DFT results

## K2ThSnSe2S2 (P2/m)
DFT-PBEsol results
V/N: 29.0 Å^3/atom

## WMo3S8 (P-6m2, #187)
DFT (LDA) results
electron effective mass m*: 0.54 m0

## TiTaMoAl (F-43m, #216)
SOGGA results
remark: doubtful: the average over energy may be far from the value at the Fermi level itself, and can even change the other way
electronic density of states near the Fermi level (within about 0.2 eV): 0.351 states/eV per atom

## Sr2Hf3S8 (C2/m, #12), 2 GPa
DFT (LDA) results
calculated minimum vertical band gap: 1.598 eV

## ScIn2AlN4 (C2/m, #12)
DFT-r2SCAN results
V/N: 11.3 Å^3/atom

## NiAsS4 (C2/m, #12)
r2SCAN+rVV10 results
ΔH_f: -0.24 eV/atom

## AgAuS2 (C2/m, #12)
DFT-r2SCAN results
electronic density of states near the Fermi level (within about 0.2 eV): 0.096 states/eV per atom

## WTi2Al (P4_2/mmc, #131)
r2SCAN+SOC results
electronic density of states near the Fermi level (within about 0.2 eV): 1.317 states/eV per atom

## β-PbO2 (P42/mnm), +0.75% uniaxial strain along [100]
DFT-r2SCAN results
strain energy per atom: 0.150 meV atom⁻¹
uniaxial stress σ (positive in tension): 0.474 GPa

## Ga5AlN6 (P31m, #157)
DFT-HSE06 results
calculated energy band gap: 3.59 eV

## KTlO2 (P-3m1)
DFT-r2SCAN results
ΔH_f: -1.15 eV/atom

## Na2PtP2 (Cmcm, #63)
PET-OMAD-S (machine-learned potential) results
V/N: 20.8 Å^3/atom

## BaCo2Si2 (I4/mmm, #139)
SG4 results
V/N: 17.8 Å^3/atom

## Mg2SnGeAs2P2 (C2)
DFT-r2SCAN results
average distance d_avg from P to the 4 nearest atoms: 2.498 Å
average distance d_avg from As to the 4 nearest atoms: 2.561 Å

## TaZrCGe (P-6m2)
DFT-HSE06 results
remark: without LO-TO splitting
highest Γ-point phonon frequency: 611 1/cm

## BaSiN2 (I-42d), +1.6% biaxial strain in the (110) plane
DFT-PBEsol results
static relative permittivity: 27.6